First-principles data

hexagonal La2O3 (P-3m1), Al on La's site next to Al on La's site, charge +1, spin 1/2, about C1 symmetry, nucleus: La with 7 O at 2.31 to 2.75 Å, 2.75 Å from the atom with the most spin by PBEsol on HSE06 geometries (remark: the isotropic part lacks core polarization) → isotropic ¹³⁹La hyperfine coupling a -25.4 MHz, axial ¹³⁹La hyperfine coupling b (A∥ = a + 2b) 16.8 MHz
monoclinic HfO2 (P21/c), Y replacing Hf neighboring La replacing Hf, charge -1, spin 1/2, about C1 symmetry, nucleus: La with 7 O at 2.24 to 2.44 Å, part of the defect, 2.3 Å from the atom with the most spin by DD-PBE0 on HSE06 geometries (remark: this charge is never the stable one; the isotropic part lacks core polarization) → isotropic ¹³⁹La hyperfine coupling a 170 MHz, axial ¹³⁹La hyperfine coupling b (A∥ = a + 2b) 53.8 MHz